Computed values

| compound | space group | case | theory | remark | result | experiment |
|---|---|---|---|---|---|---|
| Ga2SeS | #156 | - | MACE-MPA-0+D3(BJ) (machine-learned potential) | - | volume 23.4 Å³ per atom | - |
| HfS3 | #11 | +3% [100] uniaxial strain | PET-OMat-S+D3(BJ) (machine-learned potential) | without LO-TO splitting | top optical phonon 516 cm⁻¹ | unstrained HfS3 (P21/m): highest zone-centre phonon = 524 cm⁻¹ (298 K, Ag mode, Raman) |
| B4PAsSb2 | #25 | - | DFT (LDA) | - | lowest optical phonon at the zone centre (negative if imaginary) 114.8 cm⁻¹ | - |
| MgYAu2 | #225 | - | DFT (LDA) | - | density of states within about 0.2 eV of the Fermi level 0.522 states/eV per atom; mean Fermi velocity 7.329 10⁵ m/s; shear modulus (Hill average) 20.55 GPa; Young's modulus (Hill average) 57.87 GPa; elastic constant C11 133.8 GPa; elastic constant C12 89.93 GPa | - |
| LiO3 | #44 | - | DFT-r2SCAN | - | calculated band gap 0.00 eV | - |
| FeCo3Ni2 | #10 | - | DFT-PBEsol | - | volume 10.5 Å³ per atom | - |
| V4GaGe | #123 | -1% equibiaxial strain in (001) | DFT-PBEsol | - | calculated band gap 0.00 eV | - |
| Sr2Ca4TeSe5 | #5 | +1.12% shear, axes [100] and [010] | SevenNet-l3i5+D3(BJ) (machine-learned potential) | - | lowest optical phonon at the zone centre (negative if imaginary) 75.60 cm⁻¹ | - |